compound & theory & formation energy referenced to the atom in crystalline Si and the host in the same charge state [eV] & energy difference for the hop (final minus initial) [eV] \\
\hline
Sb migration in the +1 charge state along Si³⁺–O–Si³⁺ at the Si(110)/SiO$_2$ interface (model E, across site 21, Si–O–Si angle 139°) & PET-MAD (a learned potential) & 3.26 & -0.653 \\
P migration in the -5 charge state along the Si⁰–Si²⁺–O path at the Si(111)/SiO$_2$ interface under -7.0% strain (model A, entry 20, Si–Si distance 2.39 Å, Si–O–Si angle 135°) & HSE06 (CP2K, on a learned potential's structure) & 1.31 & 2.58 \\